First-principles data

At the r2SCAN+rVV10//rev-vdW-DF2 level, MoOBr2 surface species on an MoSi2(112) slab (tetragonal, Si-terminated) (remark: the same calculation in rev-vdW-DF2 missed its lab check; some starts fell apart, so it may be short-lived) shows an adsorption energy E_ads (negative = bound) of -4.52 eV and a formation energy ΔEf with respect to solid molybdenum and gaseous HBr, H2O and H2 of -3.73 eV.
At the rev-vdW-DF2 level, the PCl3 adsorption complex on clean Rh(111) (molecular adsorption, coverage 1.01 nm⁻²) (remark: the same calculation in r2SCAN+rVV10 missed its lab check; at best metastable, as a reacted form is lower in r2SCAN+rVV10) shows an adsorption energy (negative if bound) of -1.98 eV.
At the optB88-vdW//rev-vdW-DF2 level, AlI3 adsorbed on Al-terminated θ-CuAl2(001) precovered with 3.8 (Cp) per nm² (1.83 nm² cell) (remark: the same calculation in rev-vdW-DF2 missed its lab check on clean surfaces; the surface itself rearranges; the search may have missed a lower arrangement of the layer) shows an adsorption energy E_ads (negative = bound) of -1.56 eV.
According to rev-vdW-DF2, PF3 adsorbed on the Ni/Si-terminated NiSi(111) surface (remark: this method missed its lab check) has an adsorption energy E_ads (negative = bound) of -0.84 eV and an E_f [HF(g)/PH3(g)/H2(g) reference] of -2.24 eV.
According to optB88-vdW//rev-vdW-DF2, O-precovered Ru(0001) (7.5 O per nm²) with adsorbed PF3 (slab area 1.59 × 10⁻¹⁴ cm² per cell) (remark: the same calculation in rev-vdW-DF2 missed its lab check on clean surfaces) has an adsorption energy E_ads (negative = bound) of -1.62 eV.
According to ωB97M-V//r2SCAN+rVV10, N2H4 on the pristine trigonal α-quartz SiO2 (0001) surface closed by siloxane bridges (molecular adsorption, coverage 0.70 nm⁻²) (remark: not checked against measurements) has an adsorption energy (negative if bound) of -0.36 eV.
According to rev-vdW-DF2//r2SCAN+rVV10, SiMe3(NMe2) adsorbed on bare bixbyite In2O3(111) (molecular adsorption, coverage 0.56 nm⁻²) (remark: not checked against measurements) has an adsorption energy (negative if bound) of -1.11 eV.
At the ωB97M-V//r2SCAN+rVV10 level, SiH2(NHtBu)2 adsorbed on Si(100)-(2×1), with one H on each dimer atom (molecular adsorption, coverage 0.42 nm⁻²) (remark: not checked against measurements) shows an adsorption energy (negative if bound) of -0.64 eV.
According to ωB97M-V//r2SCAN+rVV10, BF3 on an unsupported h-BN monolayer (molecular adsorption, coverage 0.74 nm⁻²) (remark: not checked against measurements) has an adsorption energy (negative if bound) of -0.27 eV.
At the ωB97M-V//r2SCAN+rVV10 level, Ta(NMe2)5 adsorbed on bare anatase TiO2(101) (coverage 0.52 per nm², intact) (remark: not checked against measurements) shows an adsorption energy (negative if bound) of -1.61 eV.
At the r2SCAN+rVV10 level, NbCl5 adsorbed on hydroxylated monoclinic ZrO2(-111), with 4.5 bridging OH per nm² (coverage 0.75 per nm², intact) (remark: not checked against measurements; a bond of the surface opens) shows an adsorption energy (negative if bound) of -2.90 eV.
According to RPBE-D3//r2SCAN+rVV10, Pt(MeCp)Me3 adsorbed on bare monoclinic HfO2(-111) (molecular adsorption, coverage 0.76 nm⁻²) (remark: not checked against measurements) has an adsorption energy (negative if bound) of -0.96 eV.